{"compound": "a-InGaZnO₄ cooled at a rate of 270 × 10¹² K/s", "system": "O atom (bonded to 2 Ga and 1 Zn; 2.75 Å from the defect) at an O vacancy holding two H (charge 0; as two H on metals; the missing O was bonded to 2 In and 2 Ga; nearest metals Ga at 1.8 Å, In at 2.1 Å, Ga at 2.4 Å, In at 2.5 Å and In at 3.6 Å)", "method": "LAK on r2SCAN geometries", "remark": "such values missed their lab check; a learned potential made the glass", "oxygen-17 quadrupolar coupling C_Q [MHz]": -4.02}